At the PET-OMat-S (machine-learned potential) level, Cs3RbAuBr3 in #38 shows a bulk modulus of 10 GPa.
At the GGA-PBEsol level, Na2ScMnSe4 in #10 shows a bulk modulus of 47 GPa.
At the GFN1-xTB (tight binding) level, PbGe7 in #121 shows a bulk modulus of 65 GPa.
According to HSE, Y4PdZn in #123 has a bulk modulus of 57 GPa.
At the PET-OMAD-S+D3(BJ) (machine-learned potential) level, ordered AlAs0.75Sb0.25 in #25 shows a bulk modulus of 67 GPa.
At the vdW-DF2 level, SrCaOTe in P63mc shows a bulk modulus of 39 GPa.
At the PET-MAD-S 1.6 (machine-learned potential) level, GaAl3N3Sb in Cm shows a bulk modulus of 90 GPa.
At the PET-OMat-S (machine-learned potential) level, Y4GaPS2 in P2/m shows a bulk modulus of 76 GPa.
At the HSE level, La2AgCuSi2 in #187 shows a bulk modulus of 81 GPa.
At the SevenNet-0 (machine-learned potential) level, Na5BiF8 in #12 shows a bulk modulus of 31 GPa.
At the PET-OMAD-S (machine-learned potential) level, TiZnAl in #71 shows a bulk modulus of 109 GPa.
According to PET-OMAD-S (machine-learned potential), AgPtCu4 in #216 has a bulk modulus of 169 GPa.
According to r²SCAN, ScAsSe3 in #11 has a bulk modulus of 40 GPa.
According to SevenNet-l3i5 (machine-learned potential), W3Rh2Pt in #156 (remark: doubtful: the cell is unstable against strain in DFT) has a bulk modulus of 269 GPa.
At the vdW-DF2 level, BaRaCaWO6 in F-43m shows a bulk modulus of 106 GPa.
According to GGA-PBEsol, Ta2W4Nb in #166 has a bulk modulus of 268 GPa.
According to GGA-PBEsol, TiIrAl3 in #156 has a bulk modulus of 137 GPa.
At the PET-OMAD-S (machine-learned potential) level, Sc2AuCuGe2 in #156 shows a bulk modulus of 108 GPa.
According to GGA-PBEsol, NbLiCu4 in F-43m has a bulk modulus of 141 GPa.
At the rVV10 level, HfAuCl6 in P-1 shows a bulk modulus of 26 GPa.
According to rVV10, Zn3InAlS6 in R3m has a bulk modulus of 60 GPa.
According to GGA-PBEsol, Cu2MnTiS2Se2 in #42 (remark: not the ground state) has a bulk modulus of 77 GPa.
At the GGA-PBEsol level, B5N2P2As in #119 shows a bulk modulus of 205 GPa.
According to GGA-PBEsol, Ti2NbC in C2/m has a bulk modulus of 160 GPa.
At the GGA-PBEsol level, MgGa4O7 in #15 shows a bulk modulus of 119 GPa.
According to DFT-LDA, strontium (Sr) in #225 has a bulk modulus of 14 GPa. As measured, it has a bulk modulus of 12 GPa (fcc).
According to HSE, HfNi3Zn4 in #139 has a bulk modulus of 125 GPa.
According to rVV10, ordered SnS1.5Te0.25Se0.25 in #6 has a bulk modulus of 33 GPa.
At the PET-OMAD-S (machine-learned potential) level, BaCaAuBi in F-43m shows a bulk modulus of 39 GPa.
At the PET-OMAD-S (machine-learned potential) level, AlPS2TeSe in #1 (1 + 1 superlattice) shows a bulk modulus of 19 GPa.
According to GGA-PBEsol, TaMoAu2 in Cmmm has a bulk modulus of 229 GPa.
According to GGA-PBEsol, TiTaWAl in #216 has a bulk modulus of 191 GPa.